Calculations on B3N2P (space group P63/mmc) with GFN1-xTB (tight binding) (remark: doubtful: it relaxed to a cell whose proportions differ from the given one's by over 8%) yield a bulk modulus B of 115 GPa.